Calculated properties

| Formula | Symmetry | System | Method | Remark | Result | measured |
|---|---|---|---|---|---|---|
| AlSb (aluminum antimonide) | P3m1, #156 | neutral Al-on-Sb antisite (Al_{Sb}), +1% biaxial strain in the (0001) plane, 36-atom supercell | DFT (PBE) | - | mean outward shift of the defect site's first shell of neighbours -0.082 Å; largest shift of a host atom 0.099 Å | - |
| GaBi (gallium bismuthide) | P4/nmm, #129 | (100)-oriented surface, slab thickness = 11.7 Å | DFT (PBE) | - | density of states within about 0.2 eV of the Fermi level 0.460 states/eV per atom | - |
| CoAgAs2 | P-3m1, #164 | - | DFT (PBE) | - | volume 17.2 Å³/atom | - |
| InBAsP | Pmn21, #31 | (100)-oriented surface, slab thickness = 7.4 Å | GLLB-SC | - | calculated band gap 2.05 eV | - |
| CuAlH4 | Cmmm, #65 | (100)-oriented surface, slab thickness = 8.8 Å | PBE+D3(BJ) | - | work function 4.21 eV | - |
| Ni4AgCuSn2 | R-3m, #166 | +1.6% biaxial epitaxial strain on (0001), i.e. {111} referred to the cubic parent cell | r2SCAN meta-GGA | - | density of states within about 0.4 eV of the Fermi level 0.568 states/eV per atom | - |
| WMo3S4Se4 | P3m1, #156 | Mo-site Cr (Cr_{Mo}) (site 1 of 3), substituted fraction x = 1/9 | PBE+D3(BJ) | doubtful | substitution energy 0.61 eV | - |
| hexagonal zinc telluride | P63mc, #186 | (10-10)-oriented surface, slab thickness = 11.1 Å | DFT (PBE) | doubtful: it includes the strain energy of another functional's geometry | surface energy 0.20 J/m2 | ZnTe (F-43m): surface energy 0.56 J/m² ((110) face, fracture energy, fracture experiments) |